Simulation summary

[DFT (r2SCAN)] PtSe (P42/mmc), (102) surface (remark: may be polar): surface energy γ = 0.85 J/m^2
[r²SCAN+rVV10] CuCdNb₄Br₄F₂₄(001) surface (#2): surface energy γ = 0.13 J/m^2
[DFT (r2SCAN)] orthorhombic perovskite CaIrO₃(001) surface: surface energy γ = 1.50 J/m^2
[DFT (r2SCAN)] VPd₃S (vanadium palladium sulfide) (#9), (010) surface plane: surface energy γ = 0.57 J/m^2
[DFT (r2SCAN)] NaZnP (sodium zinc phosphide) (#194), (11-24) surface plane: surface energy γ = 0.69 J/m^2
[DFT (r2SCAN)] Th₂C₂Sb(101) surface (#15): surface energy γ = 0.88 J/m^2
[DFT (r2SCAN)] Nb2Mn3Be (P63/mmc), (21-30) surface: surface energy γ = 2.43 J/m^2
[r²SCAN+rVV10] Zr5P10O28F14 (C2/m), (001) surface (remark: perhaps lowered by a distortion): surface energy γ = 0.13 J/m^2
[DFT (r2SCAN)] GeO₂(100) surface (#141): surface energy γ = 1.12 J/m^2
[r²SCAN+rVV10] TiTe3 (P21/m), (10-3) surface (remark: perhaps lowered by a distortion): surface energy γ = 0.26 J/m^2
[DFT (r2SCAN)] Fe9Si (P4/mmm), (102) surface: surface energy γ = 2.39 J/m^2
[DFT (r2SCAN)] quasi-skutterudite Ca₃Rh₄Sn₁₃(100) surface: surface energy γ = 0.76 J/m^2
[r²SCAN+rVV10] 3C-SiC(110) surface (#216): surface energy γ = 3.42 J/m^2; vs experimental value: SiC (hexagonal, P63mc): mean surface energy = 3 J/m²
[DFT (r2SCAN)] α-Al₂O₃(01-12) surface (#167): surface energy γ = 1.94 J/m^2; vs experimental value: Al2O3 (R-3c): mean surface energy = 1 J/m² (from equilibrium with liquid nickel, sessile drop)
[DFT (r2SCAN)] LiCN(101) surface (#63): surface energy γ = 0.53 J/m^2
[DFT (r2SCAN)] Hf₅NbC₆ (hafnium niobium carbide) (#12), (131) surface plane: surface energy γ = 1.77 J/m^2
[r²SCAN+rVV10] BaHgSnTe₄ (barium mercury tin telluride) (#125), (110) surface plane: surface energy γ = 0.43 J/m^2
[DFT (r2SCAN)] LuYVMnC₃(31-1) surface (#8): surface energy γ = 1.35 J/m^2
[r²SCAN+U] CsFeO₂ (cesium iron oxide) (#62), (100) surface plane: surface energy γ = 0.81 J/m^2
[r²SCAN+rVV10] Y₂MgS₄ (yttrium magnesium sulfide) (#119), (001) surface plane: surface energy γ = 0.72 J/m^2
[DFT (r2SCAN)] YScO2 (R-3m), (0001) surface: surface energy γ = 1.27 J/m^2
[DFT (r2SCAN)] Fe2CoNi2Pt (P4/mmm), (101) surface: surface energy γ = 2.29 J/m^2
[DFT (r2SCAN)] FeCo₃Ni₃B₃ (iron cobalt nickel boride) (#186), (10-11) surface plane: surface energy γ = 2.57 J/m^2
[r²SCAN+rVV10] monoclinic N₂O₄(10-1) surface: surface energy γ = 0.16 J/m^2